| Crystal | Symmetry | System | Theory | Result |
|---|---|---|---|---|
| barium indium niobate | No. 225 | H at an interstitial site, at the defect's most favorable μ limit | r2SCAN with HSE06 band edges | energy of formation for net charge +1 with the electron chemical potential at the VBM -1.47 eV; energy of formation for net charge -1 with the electron chemical potential at the VBM 6.50 eV |
| tristrontium tungstate | No. 148 | Li on the Sr site | r2SCAN with HSE06 band edges | (0/-) level relative to the valence band maximum 1.59 eV; (0/-) level's depth below the conduction band minimum 3.14 eV |
| β-GaSe | P63/mmc | I on Se's site | r2SCAN+rVV10 with HSE06 band edges | ZPL position for hole capture by a center of charge 0 1.32 eV; Franck–Condon shift for hole capture at charge 0 0.70 eV; mean phonon energy Eph for capture of a hole by the 0 charge state 15 meV; lower bound on the HR factor for hole capture at charge 0 46.6; classical hole capture barrier (q = 0) 0.14 eV; PL band maximum ħω_max for radiative capture of a VBM hole in charge state 0 0.62 eV |
| Cu6Fe2SnS8 | No. 115 | (110) facet, terminated by half a layer of Cu, with 2 S beneath, from the bulk band edges | HSE06 | VBM depth below vacuum 5.87 eV |